DFT results

We ran DFT-r2SCAN on CaAu7Ga2Sn2 (Cmmm) and found that its mean Bader atomic volume of calcium is 12.4 Å^3, its mean Bader atomic volume of gold is 23.0 Å^3, its mean Bader atomic volume of gallium is 13.4 Å^3 and its mean Bader atomic volume of tin is 20.7 Å^3.

We ran r2SCAN+rVV10 on C10H24Cl3CuN (P-1) and found that its mean Bader atomic volume of nitrogen is 8.4 Å^3, its mean Bader atomic volume of hydrogen is 6.3 Å^3, its mean Bader atomic volume of copper is 13.3 Å^3, its mean Bader atomic volume of carbon is 8.7 Å^3 and its mean Bader atomic volume of chlorine is 30.2 Å^3.

We ran DFT-r2SCAN on Nb3PSe3 (P6_3/m, no. 176) and found that its mean Bader atomic volume of niobium is 13.9 Å^3, its mean Bader atomic volume of phosphorus is 19.3 Å^3 and its mean Bader atomic volume of selenium is 26.7 Å^3.

When Sr3Ga10GeO20 (C2/m) is calculated with DFT-r2SCAN, the mean Bader atomic volume of strontium is 18.2 Å^3, the mean Bader atomic volume of gallium is 8.4 Å^3, the mean Bader atomic volume of germanium is 6.1 Å^3 and the mean Bader atomic volume of oxygen is 14.5 Å^3.